First-principles data

crystal & space group & method & formation enthalpy [eV/atom] \\
\hline
CaSbN & P2_1/m & HSE06 & -0.5 \\
CsKNaLuF6 & I-4 & r2SCAN & -3.6 \\